titanium orthosilicate (TiSiO4) in No. 216 was studied in WC, where its lowest optical phonon at the zone centre (negative if imaginary) equals 16.85 cm⁻¹.

TaWMo2Ge4Si4 in No. 44 (P = 10 GPa) was studied in DFT (PBE), where its density of states within about 0.4 eV of the Fermi level equals 0.277 states/eV per atom.

MnZnSe2 in No. 156 was studied in PBE0, where its net moment equals 1.2 μB/atom.

CsRbW4O12 in F-43m was studied in LAK, where its computed band gap equals 0.0 eV.